compound, symmetry, case, method, result, experiment
LaAlTeO6, P312, -, DFT-r2SCAN, mass density 5.54 g/cm³; energy relative to competing phases -26 meV/atom; energy of cohesion 5.57 eV per atom, -
LiCl·H₂O, "Cmcm, no. 63", -, DFT-HSE06, theoretical bandgap energy 7.04 eV, -
CCaO₃, "P321, no. 150", -, DFT-r2SCAN, formation energy -2.42 eV per atom, CCaO3 (R-3c): formation enthalpy -1206.9 kJ/mol (298 K)
matlockite (PbClF), P4/nmm, -, DFT-r2SCAN, mass density 7.09 g/cm³; energy relative to competing phases -42 meV/atom; energy of cohesion 3.70 eV per atom, "density 7.05 g/cm³ (tetragonal, 298 K)"
Li2Pd3O7, C2/m, -, DFT-r2SCAN, partial charge on oxygen from Bader analysis -0.89 e, -
Ag3O4, Pm-3n, -, DFT-PBE, incompressibility 124 GPa, -
Be₃H₈Na₂, "C2, no. 5", -, DFT-HSE06, theoretical minimum direct energy gap 5.95 eV, -
CoF₆LiMn, "P4₂nm, no. 102", -, r2SCAN+U, theoretical minimum direct energy gap 1.42 eV, -
CaFe₃O₁₂Ti₄, "Im-3, no. 204", -, DFT-r2SCAN, theoretical bandgap energy 0.48 eV, -
Mg2TiO4, I4/mmm, -, DFT-r2SCAN, magnetic moment per atom 0.00 Bohr magnetons per atom, -
AlNaO₈Si₃, "P1, no. 1", -, DFT-r2SCAN, magnetic moment per atom 0.00 Bohr magnetons per atom, -
La₂Rh₂Sn, "P4/mbm, no. 127", -, DFT-PBE, average volume per atom 23.6 Å³/atom, -
gamma-FeNaO₂, -, -, DFT-r2SCAN, formation energy -1.79 eV per atom, "FeNaO2 (phase not stated): formation enthalpy -706.1 kJ/mol, or -1.8296 eV/atom (298.15 K)"
ScInO3, R-3, start: r²SCAN, GW (G0W0 from r2SCAN), theoretical bandgap energy 5.26 eV, -
CsCO, I4/mmm, -, DFT-HSE06, theoretical bandgap energy 3.66 eV, -
double perovskite BiCs₂F₆Na, -, -, DFT-r2SCAN, mass density 5.30 g/cm³; energy relative to competing phases -17 meV/atom; energy of cohesion 3.85 eV per atom, -
AgBrHgO, "P2₁/c, no. 14", -, r2SCAN+rVV10, mass density 8.03 g/cm³; energy of cohesion 2.48 eV per atom, -
ClCuSe₂, "P2₁, no. 4", -, r2SCAN+rVV10, formation energy -0.36 eV per atom, -
Cl₆PdTe₂, "P-1, no. 2", -, HSE06 with spin-orbit coupling, theoretical bandgap energy 2.05 eV, -
ordered Hf₀.₅Zr₀.₅Co₂, "F-43m, no. 216", -, DFT-r2SCAN, average volume per atom 13.8 Å³/atom, -
O₄SnSr₂, "P4₂/ncm, no. 138", -, DFT-r2SCAN, formation energy -2.64 eV per atom, -
AlHf₃N, "Cmcm, no. 63", -, DFT-r2SCAN, average volume per atom 16.6 Å³/atom, -
BaHgO₂, "P6₃/mmc, no. 194", -, DFT-r2SCAN, formation energy -1.74 eV per atom, -
AgBa₂IrO₆, "I4/m, no. 87", -, DFT-r2SCAN, mass density 7.71 g/cm³; energy relative to competing phases 23 meV/atom; energy of cohesion 4.78 eV per atom, -
C₂Ca-II, -, -, DFT-r2SCAN, mass density 2.18 g/cm³; energy relative to competing phases 93 meV/atom, "density 2.17 g/cm³ (II, X-ray density)"
AuIn₂Na, "Cmcm, no. 63", -, DFT-r2SCAN, magnetic moment per atom 0.00 Bohr magnetons per atom, -
Na3La3SnGe2, Pmc21, -, DFT-r2SCAN, magnetic moment per atom 0.00 Bohr magnetons per atom, -
CaO₆, "Fddd, no. 70", -, DFT-r2SCAN, "largest local moment 0.31 Bohr magnetons; magnetisation μ0M 0.00 T; lowest energy among non-FM spin configurations, referenced to FM -1 meV per magnetic atom", -
AgHg2AuO4, P-1, -, DFT-HSE06, theoretical minimum direct energy gap 2.14 eV, -
AuInK₂Sb₂, "Pmm2, no. 25", -, HSEsol, magnetic moment per atom 0.00 Bohr magnetons per atom, -
MgPt₂Sc₂, "P4/mbm, no. 127", -, DFT-r2SCAN, theoretical bandgap energy 0.00 eV, -
Pb₇S₁₀Tl₂, "R3m, no. 160", -, DFT-r2SCAN, formation energy -0.46 eV per atom, -